[DD-PBE0] amorphous indium lanthanum oxide with In:La = 5:1 (remark: a learned potential made the glass; not checked against measurements; larger cells give narrower gaps): theoretical Eg with tail states = 3.13 eV